Computed values

surface reaction CH₃CH₂OH(ads) → CH₃CH₂O(ads) + H(ads) on Cp-covered Ru(0001) (1.9 Cp nm⁻²), 1.59 nm² cell
functional: rev-vdW-DF2
O-H distance in the transition state (breaking bond): 1.40 Å
magnitude of the transition state's imaginary frequency (rigid slab): 1195 cm-1
net Bader charge on the adsorbate in the transition state: -0.40 e
zero-point correction to the forward barrier: -0.24 eV